First-principles data

HSE06 ΔSCF on r2SCAN geometries gives the Cd–vacancy complex (Cd_Ga–v_N) in wurtzite GaN (charge +2, atom: Ga with 3 N at 1.87 to 1.88 Å, 2.3 Å from the defect) (remark: such values missed their lab check, which had only other elements) a change in gallium 2p binding energy from its perfect-crystal value of 1.77 eV.
HSE06 ΔSCF gives a Ga atom (bonded to 3 N at 1.98 to 2.06 Å and 1 Ga at 2.61 Å; 1.8 Å from the defect's centre; 6.1 Å into the GaN from the interface at the Ga face (0001) of GaN) at an N vacancy (charge -1; 6.0 Å into the GaN from the interface at the N face (000-1) of GaN) in a stack of GaN capped with Si3N4 on its polar surfaces (remark: atoms' shifts narrowly missed their lab check; one small model of the interface) a Ga 2p BE shift (reference: mean line position inside defect-free GaN) of -0.92 eV.
LAK ΔSCF on r2SCAN geometries gives a Ga atom (with a share of the trapped electrons; neighbours O at 1.90, 1.93 and 1.96 Å; nearest metal Ga at 2.43 Å; 1.86 Å from the defect) at an O vacancy holding one H (charge -1; as H on metal; the missing O was bonded to 3 Ga; nearest metals Ga at 1.9 Å, Ga at 1.9 Å, Ga at 2.0 Å, Ga at 2.6 Å and Ga at 3.2 Å) in amorphous Ga2O3 (remark: not checked against measurements; a learned potential made the glass; metals trap two of the electrons; without the cell's charged background, about 0.2 eV higher per unit of positive charge) a XPS chemical shift ΔEb of the Ga 2p level relative to its mean in the defect-free film of -0.43 eV.
r2SCAN ΔSCF predicts that a Ga atom (neighbours O at 1.84, 1.89, 1.89, 1.93 and 2.23 Å; nearest metal Ga at 2.86 Å; 3.77 Å from the defect) at an O vacancy (charge +2; the missing O was bonded to 3 Ga; nearest metals Ga at 2.1 Å, Ga at 2.6 Å, Ga at 2.7 Å, Ga at 2.9 Å and Ga at 3.8 Å) in amorphous Ga-Zn-O with Ga:Zn = 5:1 (remark: not checked against measurements; a learned potential made the glass; includes a lasting rearrangement of the glass; without the cell's charged background, about 0.2 eV higher per unit of positive charge) has a XPS chemical shift ΔEb of the Ga 2p level relative to its mean in the defect-free film of 0.06 eV.
PBEsol ΔSCF on HSE06 geometries gives a Ga atom (bonded to 3 N at 1.94 Å; 2.0 Å from the defect's centre; 4.2 Å into the Al0.25Ga0.75N from the interface at the Ga face (0001) of GaN) at an N vacancy (charge +1; 3.5 Å into the Al0.25Ga0.75N from the interface at the Ga face (0001) of GaN) in a stack of pseudomorphic Al0.25Ga0.75N on GaN(0001) (remark: atoms' shifts narrowly missed their lab check; one small model of the interface; the alloy is an ordered stand-in; includes this model's interface dipole) a Ga 2p BE shift (reference: mean line position inside defect-free GaN) of 0.57 eV, an initial-state (IS) core-level shift ΔEIS of Ga 2p, with the mean binding energy inside the defect-free GaN taken as zero of 0.94 eV and a final-state contribution to the Ga 2p binding-energy shift relative to the mean line inside defect-free GaN of -0.37 eV.
HSE06 ΔSCF on r2SCAN geometries gives a Ga atom (neighbours O at 1.87, 1.88, 1.91 and 1.98 Å; H at 1.80 Å; nearest metal In at 3.05 Å; 1.8 Å from the defect) at interstitial H (charge -1; as H on metal; nearest metals Ga at 1.8 Å, In at 2.1 Å, In at 2.4 Å, In at 3.3 Å and Ga at 3.5 Å) in amorphous In-Ga oxide (In:Ga = 1:2) (remark: not checked against measurements; a learned potential made the glass; usually not the lowest form at this charge; includes a lasting rearrangement of the glass; without the cell's charged background, about 0.2 eV higher per unit of positive charge) a XPS chemical shift ΔEb of the Ga 2p level relative to its mean in the defect-free film of -0.44 eV.
LAK ΔSCF on r2SCAN geometries gives a Ga atom (with a share of the trapped electrons; neighbours O at 1.87, 1.92 and 1.98 Å; nearest metal Ga at 2.56 Å; 1.45 Å from the defect) at an O vacancy (charge 0; the missing O was bonded to 2 Ga and 1 Zn; nearest metals Ga at 1.4 Å, Ga at 1.6 Å, Zn at 2.4 Å, Ga at 3.1 Å and Ga at 3.3 Å) in amorphous Ga-Zn-O with Ga:Zn = 2:1 (remark: not checked against measurements; a learned potential made the glass) a XPS chemical shift ΔEb of the Ga 2p level relative to its mean in the defect-free film of -0.11 eV.
r2SCAN ΔSCF gives a Ga atom (neighbours O at 1.87, 1.90, 1.93, 1.97 and 1.98 Å; nearest metal In at 2.98 Å; 2.38 Å from the defect) at interstitial H (charge +1; as a hydroxyl; nearest metals Ga at 2.4 Å, In at 2.6 Å, Ga at 2.7 Å, Ga at 3.1 Å and Ga at 3.2 Å) in amorphous In-Ga-Zn oxide (In:Ga:Zn = 3:2:1) (remark: not checked against measurements; a learned potential made the glass; includes a lasting rearrangement of the glass; without the cell's charged background, about 0.2 eV higher per unit of positive charge) a XPS chemical shift ΔEb of the Ga 2p level relative to its mean in the defect-free film of -0.11 eV.
LAK ΔSCF on r2SCAN geometries gives a Ga atom (with a share of the trapped electrons; neighbours O at 1.90, 1.92 and 1.96 Å; nearest metal Zn at 2.43 Å; 3.41 Å from the defect) at interstitial H (charge -1; as a hydroxyl; nearest metals Ga at 2.5 Å, Zn at 2.5 Å, In at 3.0 Å, In at 3.0 Å and Ga at 3.0 Å) in amorphous In-Ga-Zn oxide (In:Ga:Zn = 1:3:6) (remark: not checked against measurements; a learned potential made the glass; it may ionize in a larger cell; metals trap two of the electrons, and in HSE06 such forms are almost never as stable as charge +1; without the cell's charged background, about 0.2 eV higher per unit of positive charge) a XPS chemical shift ΔEb of the Ga 2p level relative to its mean in the defect-free film of -0.89 eV.
r2SCAN ΔSCF predicts that antisite Sb on the Ga sublattice in zinc-blende GaSb (F-43m) (charge +2, atom: Ga with 4 Sb at 2.64 to 2.68 Å, 4.4 Å from the defect) (remark: such values missed their lab check, which had only other elements; one k-point can split like atoms by about 0.3 eV) has a change in gallium 2p binding energy from its perfect-crystal value of 0.42 eV, an initial-state term of ΔEB(Ga 2p) (defective minus perfect crystal) of 0.43 eV and a final-state relaxation contribution to the Ga 2p BE shift from the perfect-lattice value of -0.01 eV.
r2SCAN ΔSCF gives the vacancy–vacancy complex (v_Ga–v_P) in cubic GaP (charge -2, atom: Ga with 3 P at 2.41 to 2.49 Å and 1 Ga at 2.96 Å, 2.0 Å from the defect) (remark: such values missed their lab check, which had only other elements; one k-point can split like atoms by about 0.3 eV) a change in gallium 2p binding energy from its perfect-crystal value of -0.67 eV, an initial-state term of ΔEB(Ga 2p) (defective minus perfect crystal) of -0.53 eV and a final-state relaxation contribution to the Ga 2p BE shift from the perfect-lattice value of -0.14 eV.
HSE06 ΔSCF on r2SCAN geometries gives a Ga atom (neighbours O at 1.87, 1.88, 1.89 and 1.89 Å; nearest metal In at 2.90 Å; 2.15 Å from the defect) at an O vacancy (charge +2; the missing O was bonded to 1 In and 2 Ga; nearest metals Ga at 2.1 Å, Ga at 2.2 Å, In at 2.3 Å, Ga at 3.2 Å and In at 3.5 Å) in amorphous In-Ga-O with In:Ga = 2:1 (remark: not checked against measurements; a learned potential made the glass; without the cell's charged background, about 0.2 eV higher per unit of positive charge) a XPS chemical shift ΔEb of the Ga 2p level relative to its mean in the defect-free film of 0.21 eV.